Simulation summary

Calculations on tetragonal AlCoCuW (P4mm, #99) (+2% uniaxial deformation along [100], cell otherwise fixed) with r2SCAN yield a mean distance to the closest neighbouring atom of 2.479 Å, a min. Cu–1NN distance of 2.490 Å and a distance from copper to the furthest atom in its first coordination sphere of 2.853 Å.

Calculations on L12 AuAg3 (Pm-3m) with PBEsol yield an average volume per atom of 16.7 Å^3/atom.

With PBE+D3(BJ), we obtain for hexagonal B<sub>5</sub>InN<sub>6</sub> (P-62m, #189) a ρ of 3.482 g/cc, a mean distance to the closest neighbouring atom of 1.518 Å, an a-axis lattice constant of 4.651 Å, a unit-cell parameter c of 6.439 Å and an In-site bond length averaged over the 3 nearest neighbours of 1.940 Å.

Calculations on La2BiSb3 (Aem2) (-2% biaxial strain in the (001) plane) with PBEsol yield a distance from lanthanum to the furthest atom in its first coordination sphere of 3.461 Å and an out-of-plane strain normal to (001) of 1.043 %.

With PBEsol, we obtain for NaAgBr2 (P4/mmm) an elastic stiffness coefficient c<sub>13</sub> of 22.57 GPa, an elastic stiffness coefficient c<sub>33</sub> of 63.08 GPa, an elastic stiffness coefficient c<sub>44</sub> of 8.69 GPa, a ν (Hill average) of 0.348, a longitudinal sound velocity v<sub>l</sub> (polycrystalline) of 3.216 km s⁻¹ and a polycrystalline transverse sound velocity of 1.555 km s⁻¹.

With PET-OMat-S (machine-learned potential), we obtain for C15 TaV<sub>2</sub> (+1.6% uniaxial deformation along [111], cell otherwise fixed) a strain energy of 2.715 meV per atom and a uniaxial tensile stress (negative in compression) of 3.527 GPa.

Calculations on cubic AlNTi<sub>3</sub> (Pm-3m, #221) (uniaxial [110] strain of +3%) with PBE yield a strain energy of 3.165 meV per atom and a uniaxial tensile stress (negative in compression) of 2.781 GPa.

Calculations on Al3As2Sb (I-4m2) (-1% biaxial strain in the (001) plane) with PBE yield a lowest zone-centre optic mode frequency (negative when imaginary) of 70.09 cm-1.